| crystal | space group | case | theory | Curie point from an HSE06 fit to magnetic orderings [K] |
|---|---|---|---|---|
| LiLa2MoO6 | P21/c | transition: Curie | HSE06 fit to orders, Monte Carlo | 4 |